First-principles data

Pd6Au5Sb [Immm], 121Sb Mössbauer spectrum | r2SCAN | Sb Mössbauer isomer shift with respect to InSb: 1.17 mm/s | Sb quadrupole coupling constant: 3.97 mm/s | electric field gradient Vzz at Sb: -9.05 ×10²¹ V/m² | asymmetry parameter η of the Sb EFG tensor: 0.58
intermetallic Li4MgPt2In [#115] | r2SCAN | imaginary part of the interband dielectric function at 3 eV: 6.4 | imaginary part of the interband dielectric function at 5 eV: 4.9
Sr2Rh4ZnSn3 [P-4m2], 119Sn Mössbauer spectrum | r2SCAN | mean IS (vs. CaSnO3 or SnO2): 1.73 mm/s
lanthanum copper zinc phosphide LaCuZnP2 [#156] | r2SCAN | incompressibility: 90 GPa
Sr6Pt(CN2)2N3 [#18] | r2SCAN | C11: 130 GPa | C12: 49.8 GPa | C13: 38.6 GPa | C22: 98.5 GPa | C23: 40.6 GPa | C33: 96.7 GPa
CaNiCN [P4/nmm] | r2SCAN | C11: 229 GPa | C12: 163 GPa | C13: 73.7 GPa | C33: 319 GPa | C44: 72.3 GPa | C66: 137 GPa
intermetallic Ba8RhPtAu2 [#10] | r2SCAN | formation energy from the elements: -0.5 eV per atom
ZrPt2Au [I-4m2] | r2SCAN | imaginary part of the interband dielectric function at 0.5 eV: 0.66 | imaginary part of the interband dielectric function at 0.75 eV: 3.9 | imaginary part of the interband dielectric function at 1 eV: 6.0 | imaginary part of the interband dielectric function at 1.25 eV: 8.1 | imaginary part of the interband dielectric function at 1.5 eV: 13 | imaginary part of the interband dielectric function at 2 eV: 18